compound  space group  case  method  remark  result
CH₃CH(CH₃)OH* → CH₃C(CH₃)OH* + H* on Rh(111) already carrying 9.9 × 10¹⁴ F adatoms/cm²  -  in-plane cell area 1.01 nm²  harmonic transition-state theory on rev-vdW-DF2  this method missed its lab check on clean surfaces' barriers; the barrier may be too high, as the path starts above the reactants' lowest state; only an estimate, as no saddle converged; may be too fast, as any rise to the separated fragments isn't counted  log10 of the forward rate coefficient in s⁻¹ at 200 °C 2.4; log10 of the forward rate coefficient in s⁻¹ at 300 °C 4.3; log10 of the forward rate coefficient in s⁻¹ at 400 °C 5.6
amorphous In-Ga-O with In:Ga = 1:1  -  Ga atom (bonded to 4 O; to 5 O without the defect; 2.22 Å from the defect) at an O vacancy with one H 3.4 Å away (charge -1; as H on metal; the missing O was bonded to 3 In and 1 Ga; the metals nearest to the vacant site are In at 1.5 Å, In at 2.0 Å, Ga at 2.2 Å, In at 3.3 Å and Ga at 3.6 Å)  DFT (r2SCAN)  not checked against measurements; a learned potential made the glass; metals trap two of the electrons, and in HSE06 such forms are almost never as stable as charge +1; without the cell's charged background, about 0.2 eV higher per unit of positive charge; with the core hole its sign may differ  Ga 1s BE shift (initial state only) vs. mean Ga BE of the defect-free film 0.07 eV; initial-state Ga 1s core-level shift (CLS) from the same atom's binding energy in the pristine structure 0.02 eV
adsorbed HI on chd-precovered (1.9 nm⁻²) Ru(0001)  -  1.59 nm² cell, chd: 1,3-cyclohexadiene  optB88-vdW//rev-vdW-DF2  the same calculation in rev-vdW-DF2 missed its lab check on clean surfaces  binding energy to the surface (negative if bound) -0.66 eV
(0001) surface of β-Si₃N₄ covered with NH₂ (6.0 nm⁻²) and NH (6.0 nm⁻²)  -  reaction N-H* + SiMe2(OMe)2 → N-SiMe2(OMe)* + MeOH (first ligand exchange), in-plane supercell area of 1.50 nm²  transition-state theory on rev-vdW-DF2//r2SCAN+rVV10  r2SCAN+rVV10 missed its lab check on barriers; a higher saddle may lie on the way  log_10 k(100 °C) for barrier crossing by the adsorbed reactant (k in s⁻¹) -2.9; log_10 k(200 °C) for barrier crossing by the adsorbed reactant (k in s⁻¹) 0.0; log_10 k(300 °C) for barrier crossing by the adsorbed reactant (k in s⁻¹) 1.8; log_10 k(400 °C) for barrier crossing by the adsorbed reactant (k in s⁻¹) 3.2
4H-SiC  -  O replacing C next to a C monovacancy, hk configuration on C sites, total magnetic moment 0 μ_B for q = +2 and 1 μ_B for q = +1  DFT (r2SCAN)  such barriers missed their lab check, and real ones can be far lower  ΔEb for e⁻ capture (Marcus), initial charge state +2 0.71 eV; classical barrier for hole capture at charge state +1 (configuration-coordinate diagram) 0.09 eV; Marcus barrier for hole capture in charge state +1 0.05 eV
(2×1)-reconstructed Ge(100) carrying one Br on every dimer atom  -  etch step (*Ge)GeBr3 + F(g) → *Ge• + GeBr3F(g) (F• breaking the last Ge-Ge back bond; once the site has reacted with 2 Br2), surface area of 1.28 nm² per cell  r2SCAN+rVV10  includes the strain of a crowded layer; other bonds change too  ZPE correction to the reaction energy (separated reactants → separated products) 0.04 eV
ordered Hf₀.₅Zr₀.₅O₂  Pc  Sb replacing Hf, polar orthorhombic phase, Hf and Zr in alternate (001) planes, charge 0, spin 1/2, about C1 symmetry, nucleus: O with 1 Sb at 2.04 Å, 1 Hf at 2.13 Å and 1 Zr at 2.17 Å, 2.04 Å from the atom with the most spin  DD-PBE0 on HSE06 geometries  this charge is never the stable one  ¹⁷O Fermi contact term -84.6 MHz; ¹⁷O anisotropic HFCC A_aniso (A∥ = A_iso + 2A_aniso) -21.4 MHz; nuclear quadrupole coupling constant of ¹⁷O -4.45 MHz; Voronoi spin population of the atom 0.128 electrons
amorphous-phase La₂Si₂O₇  -  reaction La-O + NH3 → La-NH2 + H-O of one molecule with one La-O bond, representative La–O bond of 2.68 Å, attacked La 7-coordinated by O, leaving O bonded to 1 Si and 3 La at 88°, 102° and 105° to the bond, transition state  r2SCAN+rVV10  a learned potential made the glass; other bonds change too; a higher saddle may lie on the way  distance of the departing oxygen atom from the attacked lanthanum atom 4.34 Å; La···N separation of the attacked centre and the guest molecule's N 2.30 Å; separation of the migrating hydrogen from the molecule-derived nitrogen 1.58 Å; d(O_leaving–H_transferred) 1.06 Å